Simulation summary

We ran r2SCAN on B migration by the interstitial mechanism in Ta4N5 [I4/m] (at the highest saddle for diffusion along [001], B next to 1 N, host N displaced off the lattice sites) and found that its lower vibrational energy ħω of B perpendicular to the migration path (host atoms fixed) is 87 meV and its upper local-mode energy ħω_⊥ of boron transverse to the path (frozen host) is 193 meV.